At the RPBE//rev-vdW-DF2 level, the surface reaction SiH₂I₂_ad → SiHI₂_ad + H_ad on Si-terminated Mo₃Si(110) in the presence of 5.9 coadsorbed I per nm² (1.35 nm² cell) (remark: the layer rearranges into a higher form than its reference, and a lower one may exist; the reactant is unbound in this method, so this means little) shows an activation barrier from the adsorbed reactant of 2.09 eV. At the DD-RSH-CAM level, Be_Ge in ordered Ge₀.₂₅Si₀.₇₅ (P-4m2) (an ordered alloy) (remark: a charge may not be stable; a further charge may be stable; this method missed its lab check) shows a lowest stable charge of -2 e. At the HSE06 hybrid DFT level, extra N atom at an interstitial site near the SiO₂/Si₃N₄ interface (1.7 Å into the amorphous SiO2 from interface 1, bonded to 3 Si at charge +1, bonded to 2 Si at charge -3) (remark: one site in one model; a metastable level; includes a wider rearrangement of the stack; the defect moves or rebonds away from this site; not converged with the cell's size; its depth differs with its charge; this method missed its lab check) shows a transition level above valence band of amorphous SiO2 (-2/-3) of 4.18 eV and a transition level below conduction band of amorphous SiO2 (-2/-3) of 3.29 eV. According to harmonic transition-state theory on optB88-vdW//rev-vdW-DF2, the reaction ZrF₄* + AlCl₃* → AlCl₃F* + ZrF₃* on D0₂₃-structured ZrAl₃(110) with Al termination (remark: the same calculation in rev-vdW-DF2 missed its lab check on barriers) has a log10 of the forward rate constant in s⁻¹ (200 °C, per site at unit coverages) of 0.0, a log10 of the forward rate constant in s⁻¹ (300 °C, per site at unit coverages) of 2.3, a log10 of the forward rate constant in s⁻¹ (400 °C, per site at unit coverages) of 3.9 and a log10 of the backward rate constant in s⁻¹ (300 °C, per site at unit coverages) of 10.2. According to HISS, Ga on Zr's site in monoclinic ZrO2 (P21/c) (net spin 2 μB at charge +1 and 1 μB at charge 0, in a metastable form at charge +1) (remark: the same atoms are lower as another defect; such values missed their lab check) has a vertical emission energy if radiative (electron capture at charge +1) of 3.78 eV. According to HSE06 ΔSCF on r2SCAN+rVV10 geometries, a C atom (in C2H5; bonded to 2 H and C, and to O of the surface) of reacted GaEt3 (split into C4H10Ga (on O) and C2H5CuO (with CuO from the slab, with no bond to the surface)) on clean (111) surface of Cu₂O (coverage 0.81 per nm²) (remark: its lab check passed, but had no case like this; another termination may be more stable; the surface is metastable, as it has a lower form; includes a rearrangement of the slab; other products may be lower) has a core-level C 1s binding energy (from the vacuum level of the adsorbate-free surface, calibrated to one measured line) of 291.00 eV. According to rev-vdW-DF2 on r2SCAN+rVV10 geometries, one Ga atom on free-standing pristine monolayer 1T-PtS2 (remark: the same calculation in r2SCAN+rVV10 missed its lab check; at its deepest site the atom has taken the place of one Pt, which it pushed off) has a binding energy (at its deepest site, against the free atom, positive if bound) of 2.55 eV. According to HSE06 hybrid DFT, C on O's site with added H near the interface of amorphous HfO2 on amorphous InGa3Zn2O8 (6.8 Å into the amorphous InGa3Zn2O8 from interface 2) (remark: one site in one model; the glass itself may hold the carrier; the passivant doesn't stay bonded at the defect; includes a wider rearrangement of the stack; an unsure charge correction; this method missed its lab check) has a transition level above valence band of amorphous InGa3Zn2O8 (+7/-1) of 2.79 eV. According to r2SCAN molecular dynamics, the recoil ejection of AlCl2 from the surface of reconstructed a-Al₂O₃ surface with OH, where Cl has displaced OH at 5.4 per square nanometre (kick along the outward normal to the group AlCl2 as a whole, which has 2 Al-O bonds to the surface and whose Al lies 1.77 Å below the highest atom, 1.11 nm² cell at 0 K, one trajectory after a recoil of 23.68 eV) (remark: a learned potential made the glass) has a rise of the AlCl2 (at 7.9 fs) of 0.530 Å, a rise of the AlCl2 (at 15.9 fs) of 1.05 Å, a rise of the AlCl2 (at 24.04 fs) of 1.55 Å, a rise of the AlCl2 (at 32.35 fs) of 2.04 Å, a rise of the AlCl2 (at 40.85 fs) of 2.51 Å and a rise of the AlCl2 (at 51.08 fs) of 3.05 Å. At the r2SCAN-D4/SMD//B3LYP-D4 level, Si-N cleavage by aqueous HF/H₃PO₄ in a Si(CH₃)(OH)₂-NHSiH₃ cluster representing SiCN (3 further explicit waters, etchant at 1 mol/L, its parts already together, associative path) (remark: this method missed its lab check; the change with temperature is unreliable; ωB97M-V's Si-N barriers are far below those from measured etch rates) shows a log10 of the Eyring rate per bond in s⁻¹ (80 °C, 1 mol/L of preassociated etchant) of 7.0 and a log10 of the Eyring rate per bond in s⁻¹ (160 °C, 1 mol/L of preassociated etchant) of 6.1. According to r2SCAN meta-GGA, SiC (P63mc) (6H polytype, in tension along [2-1-10], other stresses relaxed) has a strain energy (at 1% tensile strain) of 1.6 meV/atom, a strain energy (at 2.5% tensile strain) of 9.5 meV/atom, a strain energy (at 5% tensile strain) of 36.4 meV/atom, a strain energy (at 7.5% tensile strain) of 77.8 meV/atom, a strain energy (at 10% tensile strain) of 131.6 meV/atom and a strain energy (at 12.5% tensile strain) of 195.3 meV/atom. According to harmonic transition-state theory on optB88-vdW//rev-vdW-DF2, the step Si₂H₆* + F* → SiH₃SiH₂* + HF* on Ir(211) with a preadsorbed F coverage of 12.8 nm⁻² (1.09 nm² cell) (remark: the same calculation in rev-vdW-DF2 missed its lab check on clean surfaces' barriers; the layer rearranges into a higher form than its reference, and a lower one may exist; an adsorbed state may be short-lived; an adsorbate has partly split; an earlier saddle may be higher) has a log10 of the backward rate constant in s⁻¹ (300 °C, per site at unit coverages) of 2.4.